Calculated properties

Within optB86b-vdW on r²SCAN geometries, vacancy-mediated migration of Hf in Ru2Al3 [I4/mmm, tetragonal] (starting from Hf_Ru + V_Ru, lowest-energy pair with Hf moved to the Al site) (remark: not checked against measurements; an upper bound; activation energies built on it missed their lab check) is found to have a migration barrier within the (001) plane of 3.02 eV, an upper bound on the migration barrier for three-dimensional diffusion of 6.55 eV and an energy of the highest solute–vacancy exchange transition state above the lowest-energy solute–vacancy pair of 1.70 eV. Within r²SCAN+rVV10, the ligand transfer O* + COF2 → O-COF* + F*, which hands F to a top Al atom (originally bonded to 3 O) on bare (0001) face of alpha-phase Al2O3 (1.37 nm² supercell) is found to have a length of the newly formed F-Al bond in the product of 1.67 Å and a length of the newly formed C-O bond in the product of 1.27 Å. Within PBE0-D3(BJ)/SMD//B3LYP-D4, the aqueous cleavage of the Si-O bond of Si(SiH3)3-OH (a cluster model of silicon) by OH⁻ (3 extra explicit H2O, [etchant] = 1 M, associative pathway) (remark: this method missed its lab check) is found to have a relative Gibbs energy of the pre-reactive complex (25 °C, separated reactants as zero) of -19.9 kJ/mol, a ΔG_TS1 referenced to the separate reactants (Si–O bond making and H transfer, T = 25 °C) of 38.0 kJ/mol, a ΔG(INT) vs. separated reactants (adduct, 25 °C) of 17.5 kJ/mol, a free energy of the second transition state (Si–O bond breaking) relative to the isolated reactants at 25 °C of 40.7 kJ/mol and a G(product complex) − G(separated reactants) at 25 °C of -16.5 kJ/mol. Within HSE06, Mg on Si's site next to Ti on Si's site in beta-Si3N4 [P63/m] (net spin 0 μB at charge 0 and 1 μB at charge -1, in a metastable form at charge -1) (remark: from an extrapolated curve; such values missed their lab check) is found to have a ΔE_rel at q = 0, initial geometry q = -1 of 1.69 eV. Within r2SCAN, a Zn atom (bonded to 4 O; 2.49 Å from the defect) at an O vacancy (charge 0; the missing O was bonded to 2 In and 2 Zn; nearest metals In at 1.5 Å, Zn at 2.0 Å, In at 2.5 Å, Zn at 2.5 Å and Zn at 3.3 Å) in In-Zn-O in the amorphous phase (In:Zn at. ratio 1:5) (remark: such values missed their lab check; a learned potential made the glass; includes a lasting rearrangement of the glass) is found to have a ⁶⁷Zn NQCC (C_Q) of 34.4 MHz and an EFG tensor asymmetry of 0.27. Within r²SCAN+rVV10//rev-vdW-DF2, the reaction SiI2(CH3)2* → SiI2CH3* + CH3* on Cu(111) (remark: the same calculation in rev-vdW-DF2 missed its lab check; the path may rise further; only an estimate, as no saddle converged; further bonds break past the saddle; the top lies below the separated reactants or products) is found to have an activation energy from the adsorbed reactant of 0.30 eV and a transition-state energy relative to the gas-phase reactant of -0.69 eV. Within r²SCAN-D4/SMD//B3LYP-D4, the reaction of the silicon oxynitride model cluster Si(OSiH3)3-NHSiH3 with aqueous H2F3⁻ to break the Si–N bond (3 extra explicit H2O, [etchant] = 1 M, associative pathway) (remark: this method missed its lab check) is found to have a relative Gibbs energy of the pre-reactive complex (25 °C, separated reactants as zero) of 18.8 kJ/mol, a Gibbs free energy of the first transition state (Si-F bond formation and 2 H transfers) relative to the separated reactants at 25 °C of 43.4 kJ/mol, a relative free energy ΔG of the adduct IM1 at 25 °C (separated reactants taken as zero) of 21.3 kJ/mol, a relative Gibbs energy of TS2 (hydrogen transfer, 25 °C, separated reactants as zero) of 35.1 kJ/mol, a Gibbs free energy of the second intermediate (adduct) relative to the separated reactants at 25 °C of -0.4 kJ/mol and a Gibbs free energy change from the isolated reactants to transition state 3 (silicon–nitrogen bond scission) at 25 °C of 12.9 kJ/mol. Within optB88-vdW//rev-vdW-DF2, Co(CO)2 adsorbed on Al/Co-terminated CoAl(110) precovered with 13.2 Al per nm² (0.91 nm² cell) (remark: the same calculation in rev-vdW-DF2 missed its lab check on clean surfaces; a ligand is bound by another atom than usual) is found to have a change in adsorbate binding energy from the clean surface (positive = weakened, negative = strengthened) of -0.79 eV. An O atom (bonded to 3 Ga; 3.36 Å from the defect) at an O vacancy holding one H (charge -1; as H on metal; the missing O was bonded to 1 In and 2 Ga; nearest metals In at 1.9 Å, Ga at 2.0 Å, Ga at 2.8 Å, Ga at 3.5 Å and Ga at 3.6 Å) in amorphous In-Ga oxide (In:Ga = 1:5) was studied in r2SCAN (remark: such values missed their lab check; a learned potential made the glass; it may ionize in a larger cell; metals trap two of the electrons, and in HSE06 such forms are almost never as stable as charge +1), where its electric quadrupole coupling constant C_Q of the O-17 nucleus equals 5.03 MHz and its EFG tensor asymmetry equals 0.58. A Re-on-Hf substitution in monoclinic HfO2 [P2_1/c, monoclinic] was studied in r²SCAN with HSE06 band edges (remark: spin-orbit coupling matters here, and is left out; less sure for a partly filled d or f shell; an unsure finite-size correction; the host's gap may be too narrow), where its transition level ε(−5/−4) measured from the VBM equals 4.95 eV and its transition level ε(−5/−4) measured down from the CBM equals 0.73 eV. Mo at the coincidence boundary between Ir (111) and hexagonal wurtzite AlN (000-1) terminated by N (one impurity atom per 0.77 nm², near-coincidence match of 4:3 surface cells, in-plane rotation 30°, misfit accommodated by straining AlN 1% and 1%) was studied in RPBE (remark: the same calculation in r2SCAN missed its lab check; an idealized interface, with no sites tried inside the AlN; the fracture surfaces are metastable; includes a transfer of charge that parted faces wouldn't have), where its Rice-Wang change in cleavage work per impurity atom (negative when embrittling), impurity left on the AlN side of the cleaved interface equals -0.83 eV. The band of the Si-O stretch of OH bonded to Si (mixed with the motion of the slab's own bonds; the lower in wavenumber of 2 such; 4 modes per cell) at the reacting site before the step O-H* + Si(nPr)(OMe)3 → O-Si(OMe)3* + C3H8 on amorphous SiO2 with 4.1 OH per nm² (1.5 nm² cell) was studied in rev-vdW-DF2 (remark: not checked against measurements; one small patch, and a learned potential made the glass), where its absolute IR intensity A per cell (E-field perpendicular to the surface) equals 250 km/mol. Within r2SCAN, polar orthorhombic (Pca21) ZrO2 with Lu on 6.25% of the cation sites and compensating vacancies on 1.56% of the O sites ((001) film at -2% biaxial strain, one quasi-random Zr30Lu2O63 cell, uniform polarization reversal with oxygen crossing the cation planes, through Pbcm) (remark: the same calculation in r2SCAN+rVV10 missed its lab check; real films switch at far lower fields) is found to have an intrinsic switching field from the maximum slope of the energy path, forward of 18.2 MV/cm and a theoretical intrinsic coercivity from the steepest slope of the polarization-reversal path, backward of 16.9 MV/cm. A vacant O site complexed with a Li-on-Ga substitution in β-Ga2O3 [C2/m, monoclinic] (q = +1, S = 1/2, Ga site (4 O neighbors, d_avg = 1.84 Å) and O site (3 Ga neighbors, d_avg = 1.91 Å), point group ~C1) was studied in PBEsol on HSE06 geometries, where its net unpaired spin on all gallium atoms combined equals -0.02 electrons, its net unpaired spin on all lithium atoms combined equals 0.00 electrons and its net unpaired spin on all oxygen atoms combined equals 1.02 electrons. Randomly placed Ta atoms on Mo sites in Mo [Im-3m, cubic] (concentration of 25.0 per 100 host sites) was studied in PBEsol, where its N(EF) equals 0.47 states/(eV atom). the reaction Ni(iPr-dad)2(g) + 5 CH3OH(g) → Ni(s) + 4 HCN(g) + 5 CO(g) + 12 CH4(g) (iPr-dad: 1,4-diisopropyl-1,4-diazabutadiene) was studied in r²SCAN+rVV10//rev-vdW-DF2 (remark: this method missed its lab check, putting depositions too far uphill), where its electronic contribution to the reaction energy equals 5.42 eV, its thermodynamic driving force as ΔG of reaction at 200 °C, each gas at 1 bar equals -6.77 eV, its thermodynamic driving force as ΔG of reaction at 300 °C, each gas at 1 bar equals -8.99 eV and its thermodynamic driving force as ΔG of reaction at 400 °C, each gas at 1 bar equals -11.18 eV. Within a mean-field microkinetic model on optB88-vdW//rev-vdW-DF2 (worse than guessing on published processes), thermal atomic layer deposition of IrSi from sequential IrH(PF3)4 and Si3H8 pulses on the silicon-terminated IrSi(011) surface (lattice parameters b < a < c) (doses: 10 Pa for 2 s then 100 Pa for 10 s, with 5 s purges) (remark: this model missed its lab check; growth from the precursor alone may be false; saturation is unsure, as dense layers rebuild the surface; no growth of IrSi, with solid SiP favoured; that may be false, as this functional puts deposition too far uphill) is found to have a net Ir deposition per ALD cycle at 400 °C of 0.00 atoms/nm² and a net Si deposition per ALD cycle at 400 °C of 0.0080 atoms/nm². Within RPBE//rev-vdW-DF2, the fragmentation of surface-bound SiI3N(CH3)2 into surface-bound N(CH3)2 and SiI3 on the silicon-terminated (10-11) face of MoSi2 in its hexagonal form (remark: the reactant is unbound in this method, so this means little) is found to have an activation energy from the adsorbed reactant of 1.58 eV. an O vacancy in amorphous In-Ga-Sn oxide (In:Ga:Sn = 4:1:1) (mean over sites) was studied in HSE06 (relaxed in HSE06) (remark: a learned potential made the glass; not checked against measurements), where its lowest single-hop vacancy migration barrier, charge +2 equals 0.71 eV. Randomly placed F atoms on Rh sites in Rh [Fm-3m, cubic] (concentration of 2.9 per 100 host sites) was studied in PBEsol (remark: many defects may have changed form on relaxing), where its density equals 12.4 g/cm3 and its volume change relative to the perfect crystal with the same number of lattice sites (uncertainty at least 0.5 percentage points) equals -0.2 %. Within r2SCAN, a Zn atom (bonded to 3 O; to 4 O without the defect; 2.38 Å from the defect) at an O vacancy (charge +2; the missing O was bonded to 1 Ga and 2 Zn; nearest metals Ga at 2.3 Å, Zn at 2.4 Å, Zn at 2.9 Å, Ga at 2.9 Å and Ga at 3.1 Å) in Ga-Zn-O in the amorphous phase (Ga:Zn at. ratio 1:1) (remark: such values missed their lab check; a learned potential made the glass) is found to have a ⁶⁷Zn NQCC (C_Q) of 55.3 MHz and an EFG tensor asymmetry of 0.31. Within r2SCAN, substitutional Mg on the Mo site in amorphous Mo2C (site-averaged) (remark: a learned potential made the glass) is found to have a QTAIM charge of Mg of 1.59 e, a Bader volume of Mg of 4.9 Å³, an on-site magnetic moment of Mg of 0 μB and a nearest-neighbor distance of Mg of 2.25 Å. The band of the bend of OH bonded to Ga (the lower in wavenumber of 2 such; one mode per cell) at the reacting site before the step O-H* + WF6 → O-WF5* + HF on amorphous InGaZnO4 with 6.9 OH/nm² (1.2 nm² surface cell) was studied in rev-vdW-DF2 (remark: not checked against measurements; one small patch, and a learned potential made the glass), where its absolute IR intensity A per cell (E-field perpendicular to the surface) equals 6.5 km/mol. Within optB88-vdW//rev-vdW-DF2, SiH2Cl2* → SiH2Cl* + Cl* on CoSi(100) (Co/Si-terminated) with 1.3 nm⁻² of preadsorbed N,N'-diisopropylacetamidinate (1.56 nm² cell, iPr-amd: N,N'-diisopropylacetamidinate) (remark: not checked against measurements; it may split as it lands) is found to have a reaction energy with each species adsorbed separately of -0.26 eV.